Computed values

Calculations on a neutral Mg vacancy defect (Vac_Mg) in Sr2MgZnBi4 in C2 (32-atom cell) with r2SCANh+SOC (remark: doubtful) yield a calculated largest gap near E_F of 0.230 eV and a calculated E_gap (HOMO-LUMO) of 0.000 eV.
Calculations on MgPbSn2Te4 in P2/m with HSE06 yield a calculated largest gap near E_F of 0.360 eV and a calculated E_gap (HOMO-LUMO) of 0.360 eV.
Calculations on a Ca substitutional on La (Ca_La) in LaY2AlO6 in Pmn21 (1 in 4) with PET-OMat-S (machine-learned potential) yield an energy of substitution of 2.2 eV.
With r2SCAN+rVV10, we obtain for a Cu substitutional on Mn (Cu_Mn) in Na2MnGeO4 in Pc (1 in 4) (remark: doubtful: it includes the strain energy of another functional's geometry) an energy of substitution of 3.1 eV.
Calculations on CaMgLa2 (110) in P4/mmm (11.3 Å film) with r2SCAN+D3(BJ)-ATM yield a vacuum work function of 2.9 eV.
Calculations on K2CdGeO4 in I-4 with SevenNet-0 (machine-learned potential) (remark: doubtful: it relaxed to a cell whose proportions differ from the given one's by over 8%) yield an incompressibility of 44 GPa.
Calculations on neutral Se on the S site (Se_S) in ordered CdS0.25Se0.75 in Amm2 (32-atom cell, from the pure elements) with PET-MAD-S 1.6 (machine-learned potential) yield a ΔE_f of 0.1 eV.
With MACE-MPA-0 (machine-learned potential), we obtain for CoNi2Zn in I4/mmm a volume of 12 Å^3/atom.
With PBEsol, we obtain for a Cd substitutional on Ga (Cd_Ga) (site 2 of 2) in AgGa2Se4 in I-4 (1 in 10) a lattice parameter a of 5.566 Å, a lattice parameter c of 10.88 Å, an avg. dopant–NN distance (4 neighbors) of 2.634 Å and a relative variation of the volume per atom of 0.239 %.
Calculations on Y2Rh2Zn (010) in C2/c (10.6 Å film) with PBEsol yield a calculated energy band gap of 0.0 eV.
With HISS, we obtain for BaReF6 (11-20) in R-3m (3.7 Å film) a calculated energy band gap of 5.0 eV.
Calculations on Ga2GeSe (110) in I-42d (8.1 Å film) with HISS yield an E_vac − E_VBM of 5.4 eV.
With r²SCAN, we obtain for a neutral Si vacancy defect (Vac_Si) in Mg2Ir2Si in P4/mbm (40-atom cell, from the pure elements) a ΔE_f of 2.4 eV.
Calculations on a B substitutional on Si (B_Si) in In2Si2O7 in C2/m (1 in 8) with r²SCAN yield a net spin magnetic moment per cell of 1 Bohr magnetons and a largest atomic spin magnetic moment of 0.557 Bohr magnetons.
With LDA, we obtain for an atomically thin sheet of AsNbO4 in P-1 (1 layer) an electron affinity (EA) of 3.7 eV.
Calculations on BaSr3Sn2O8 in Amm2 with TPSS (remark: doubtful: it includes the strain energy of another functional's geometry) yield a formation energy referenced to the I4/mmm phases of Ba2SnO4 and Sr2SnO4 of 7.256 meV per atom.
With N12, we obtain for a neutral O vacancy (next to 2 Zn) in Sr2ZnO3 in Immm (30-atom cell, from the pure elements) (remark: doubtful: it includes the strain energy of another functional's geometry) a ΔE_f of 4.2 eV.
Calculations on Cd substituting for Hg (5-fold site) in HgTeO3 in P-1 (1 in 8) with HSE06 yield an energy of substitution of -1.9 eV.
Calculations on Mg3AlCd17Te21 in Cm with r²SCAN yield a lattice parameter a of 8.005 Å, a lattice constant b of 13.96 Å and a lattice parameter c of 26.47 Å.
With HSE06, we obtain for Mg12S10TeSe in C2 a calculated energy band gap of 3.6 eV.
With r²SCAN, we obtain for Zr8Ni2AlGa in P422 a near-Fermi-level density of states (DOS, window half-width ≈ 0.4 eV) of 1.198 states/eV per atom and a formation energy referenced to the P4/mcc phases of Zr4NiAl and Zr4NiGa of -1.177 meV per atom.
With PBEsol, we obtain for Pb5SSe2Te2 in I4mm a lowest zone-centre optic mode frequency (negative when imaginary) of -51.61 cm-1.
Calculations on Br substituting for Cl in CaYO2Cl in C2/m (1 in 6) with HSE06 yield a lattice parameter a of 12.12 Å, a lattice constant b of 3.982 Å, a lattice parameter c of 8.014 Å, an average distance from the dopant atom to the nearest neighboring atom of 2.861 Å and a relative variation of the volume per atom of 0.839 %.
With r²SCAN, we obtain for Ca3Cu7Ga2 in C2/m a lattice parameter a of 9.111 Å, a lattice constant b of 5.260 Å and a lattice parameter c of 8.788 Å.
Calculations on Cu3VS2Te2 in Cmm2 with PBEsol yield a calculated energy band gap of 0.5 eV.
Calculations on Cu4Ge2SeS5 in P1 with HSE06 yield a formation energy referenced to the Cc phases of Cu2GeSe3 and Cu2GeS3 of 8.280 meV per atom.
Calculations on a neutral Mg interstitial in Mg2Ag5Cu in Pbam (32-atom cell) with HSE06 yield a near-Fermi-level density of states (DOS, window half-width ≈ 0.4 eV) of 0.231 states/eV per atom.
With TM, we obtain for a Sn substitutional on Ge (Sn_Ge) (4-fold site) in La2AgZn4Ge3 in C222 (1 in 9) a near-Fermi-level density of states (DOS, window half-width ≈ 0.4 eV) of 0.292 states/eV per atom.
Calculations on a Ru substitutional on Al (Ru_Al) in Zr3AlC2 MAX phase (1 in 6) with r²SCAN (remark: doubtful: the cells may differ in a second way, such as a distortion that only some of them made, so their differences needn't come from the stated change) yield an avg. dopant–NN distance (12 neighbors) of 3.126 Å.
With HSE06, we obtain for a Ge substitutional on Sb (Ge_Sb) (9-fold site) in CaCo6Sb4 in P-6m2 (1 in 12) (remark: doubtful) a net spin magnetic moment per cell of 22.02 Bohr magnetons and a largest atomic spin magnetic moment of 1.579 Bohr magnetons.
With r2SCAN+D3(BJ)-ATM, we obtain for K6O2Se (11-20) in P-31m (3.4 Å film) an E_vac − E_VBM of 2.4 eV.
Calculations on a neutral Pt vacancy defect (Vac_Pt) (8-fold site) in MgTi2Pt2CuZn2 in P-4m2 (32-atom cell) with HSE06 yield a near-Fermi-level density of states (DOS, window half-width ≈ 0.4 eV) of 0.432 states/eV per atom.